Computed values

| Formula | System | Functional | Remark | ¹¹⁵In quadrupolar coupling constant C_Q [MHz] | EFG asymmetry parameter η |
|---|---|---|---|---|---|
| amorphous InGaZnO4 | In atom (bonded to 6 O and 1 H; to 6 O without the defect; 2.08 Å from the defect) at an O vacancy holding one H (charge -1; as H on metal; the missing O was bonded to 2 In, 1 Ga and 1 Zn; nearest metals In at 1.6 Å, In at 2.0 Å, Zn at 2.2 Å, Ga at 3.3 Å and Ga at 3.4 Å) | DFT (r2SCAN) | such values missed their lab check, which had only other elements; a learned potential made the glass; metals trap two of the electrons, and in HSE06 such forms are almost never as stable as charge +1 | -145 | 0.79 |